Simulation summary

CsLiS (R-3m) | PBEsol | calculated density: 3.155 g/cm³ | mean nearest-neighbour distance: 2.651 angstrom | a: 4.385 angstrom | c lattice constant: 32.60 angstrom | average distance from the Li site to its 4 nearest neighbors: 2.595 angstrom
orthorhombic Al2SrO4 (#40) | MS1 | electron band mass: 0.45 m_e